First-principles data

Q: What does hybrid DFT (HSE06) give for Ce₂N₂Se (#164)?
A: The theoretical energy band gap is 1.96 eV.

Q: What does DFT (r2SCAN) give for a neutral Si vacancy (V_Si) in zinc metasilicate (ZnSiO₃) (#155) (40-atom simulation cell, with respect to the elemental phases)?
A: The formation energy E_f is 11.92 eV.

Task: estimate the DFT (LDA) result for the ordered Ti₂Ge₀.₅Si₀.₅(1 0 1) surface (#124) (d_slab = 9.6 Å).
Answer: vacuum work function 3.73 eV

Q: What does DFT (PBEsol) give for a (11-20) film of Zr3O (about 11 Å thick, with Ti for the outermost Zr)?
A: The net magnetization is 0.22 Bohr magnetons per atom.

Q: What does DFT (PBEsol) give for NiAlNO (P4/nmm)?
A: The elastic stiffness constant C33 is 210.3 GPa, the elastic stiffness constant C44 is 27.04 GPa, the isotropic Poisson ratio (VRH) is 0.365, the polycrystalline longitudinal elastic wave velocity v_l is 7.662 km/s, the polycrystalline transverse sound velocity is 3.529 km/s and the elastic Debye temperature θ_D is 542.0 K.

Q: What does DFT (r2SCAN) give for B substituting for In (B_In) in indium(III) arsenide (InAs) (with 6.25% boron)?
A: The unit cell dimension a is 6.022 Å, the average distance from the dopant site to its 4 nearest neighbors is 2.169 Å and the ΔV_atom/V_atom is -4.191 %.

Task: estimate the BEEF-vdW result for a neutral Co vacancy (V_Co) (site 2 of 5) in Co₇Ni₅ (#25) (supercell size: 36 atoms, chemical potential limit: Co-rich) (remark: doubtful: it includes the strain energy of another functional's geometry).
Answer: formation energy E_f 1.64 eV

Q: What does N12 give for a neutral Ti vacancy (Vac_Ti) (site 2 of 2) in Ti₂VRuO₆ (#146) (40-atom simulation cell, with respect to the elemental phases) (remark: doubtful: it includes the strain energy of another functional's geometry)?
A: The formation energy E_f is 2.97 eV.

Q: What does PET-OMAD-S (machine-learned potential) give for the Ca₃Pd₂Ga₃Ge(101̄0) surface (#189) (d_slab = 12.6 Å)?
A: The specific surface energy is 0.91 J/m².

Q: What does DFT (r2SCAN) give for TaRu₂Pt (#123)?
A: The unit cell dimension a is 3.914 Å and the c-axis length is 3.852 Å.

Task: estimate the BEEF-vdW result for the Mg₃PtAu₂(1 0 1) surface (#123) (d_slab = 9.1 Å).
Answer: vacuum work function 4.01 eV

Q: What does SevenNet-0 (machine-learned potential) give for LaY₂Ga₆ (#166)?
A: The E_form is -0.68 eV atom⁻¹.

Task: estimate the hybrid DFT (HSE06) result for CoPtSi (#216) (remark: doubtful: it includes the strain energy of another functional's geometry).
Answer: E_form -0.45 eV atom⁻¹

Task: estimate the hybrid DFT (HSE06) result for Sc₅CoAg₄ (#123).
Answer: electronic density of states near the Fermi level (within about 0.2 eV) 0.547 states/eV per atom, degree of spin polarisation around E_F 5.91 % and maximum local spin moment 1.704 μB

Q: What does DFT (PBEsol) give for Mn substituting for Fe in Ti2FeIr (P4/mmm) (1 in 8)?
A: The electronic density of states near the Fermi level (within about 0.4 eV) is 0.746 states/eV per atom, the degree of spin polarisation around E_F is 31.16 %, the total magnetic moment per cell is 4.048 μB and the maximum local spin moment is 0.905 μB.

Q: What does DFT (r2SCAN) give for a neutral Zn vacancy (V_Zn) (site 3 of 3) in Y₆Zn₅Al (#65) (36 atoms per supercell)?
A: The electronic density of states near the Fermi level (within about 0.4 eV) is 0.760 states/eV per atom.

Task: estimate the DFT (PBEsol) result for the ordered NbW₀.₂Mo₀.₈(1 0 1) surface (#123) (d_slab = 9.4 Å) (remark: doubtful: the cells may differ in a second way, such as a distortion that only some of them made, so their differences needn't come from the stated change).
Answer: vacuum work function 3.91 eV

Q: What does DFT (PBEsol) give for SmZn₂Al₂ (#139) (remark: not the ground state)?
A: The net magnetization is 1.16 Bohr magnetons per atom.

Q: What does HISS give for the Co₈N(1 1 1) surface (#225) (d_slab = 4.1 Å)?
A: The theoretical energy band gap is 0.00 eV.

Q: What does DFT (r2SCAN) give for the Y₂Al₃Si₂(1 0 0) surface (#12) (d_slab = 5.0 Å)?
A: The mean nearest-neighbour distance is 2.658 Å, the film thickness (nucleus to nucleus) is 3.439 Å and the shortest interatomic distance is 2.416 Å.

Task: estimate the DFT (PBEsol) result for tristrontium aluminate (Sr₃Al₂O₆) (#139).
Answer: lowest ω_opt(Γ) (< 0 if imaginary) 98.66 cm^-1

Task: estimate the hybrid DFT (HSE06) result for Sn substituting for In (Sn_In) in CsPbInCl₆ (#149) (with 16.7% tin).
Answer: unit cell dimension a 7.231 Å, c-axis length 7.547 Å, average distance from the dopant site to its 6 nearest neighbors 2.631 Å and ΔV_atom/V_atom 0.470 %

Task: estimate the PET-MAD-S 1.6 (machine-learned potential) result for CsRbAuP (Ama2).
Answer: E_form -0.56 eV atom⁻¹

Q: What does PBEsol+SOC give for the USeTe(1 1 0) surface (#62) (d_slab = 3.7 Å)?
A: The VBM depth below vacuum is 4.68 eV.

Q: What does rVV10 give for Ta₂Ni₅ (#15)?
A: The electronic density of states near the Fermi level (within about 0.4 eV) is 0.848 states/eV per atom.

Q: What does DFT (PBEsol) give for the Y₂NiF₈(1 1 0) surface (#12) (d_slab = 16.5 Å)?
A: The specific surface energy is 1.02 J/m².

Q: What does DFT (PBEsol) give for the Rh₂NiIn₃(101̄0) surface (#164) (d_slab = 7.8 Å)?
A: The specific surface energy is 1.36 J/m².

Task: estimate the DD-PBE0 result for magnesia (MgO).
Answer: theoretical maximum gap around the Fermi energy 7.998 eV and theoretical HOMO-LUMO energy gap ΔE_HL 7.998 eV
In the lab, MgO (Fm-3m) shows a band gap of 7.8 eV (magnesia).

Q: What does hybrid DFT (HSE06) give for P substituting for Si (P_Si) (site 8 of 10) in SnGeSi₁₀ (#25) (site fraction 1/20) (remark: doubtful)?
A: The total magnetic moment per cell is 0.250 μB and the maximum local spin moment is 0.005 μB.

Task: estimate the DFT (PBEsol) result for a slab model of the (100) surface of strontium trisulfide (SrS₃) (~13 Å thick, outermost S replaced by Se).
Answer: CBM depth below vacuum 4.02 eV

Task: estimate the DFT (r2SCAN) result for Ta3NbMo4 (Im-3m).
Answer: bulk modulus B 238 GPa

Q: What does SevenNet-0 (machine-learned potential) give for the CsPSSe₂(1 1 0) surface (#71) (d_slab = 11.4 Å)?
A: The specific surface energy is 0.03 J/m².